First-principles data

compound  space group  case  method  remark  defect formation energy [eV]
Si4N4SeO  #8  neutral N self-interstitial, pure-element reservoirs, 30-atom supercell  LDA  doubtful: it includes the strain energy of another functional's geometry  3.77